First-principles data

Calculations on monoclinic gallium oxide (Ga2O3) (space group C2/m) (monoclinic β-gallia structure with a > c > b and β = 104°, tensile loading in the [001] direction, all other stresses zero) with r2SCAN meta-GGA yield a length of the most stretched Ga–O bond at 7.8% tensile strain of 2.013 Å, a length of the most stretched Ga–O bond at 8.1% tensile strain of 2.022 Å, a length of the most stretched Ga–O bond at 8.4% tensile strain of 2.035 Å, a length of the most stretched Ga–O bond at 8.8% tensile strain of 2.048 Å and a length of the most stretched Ga–O bond at 10% tensile strain of 2.100 Å.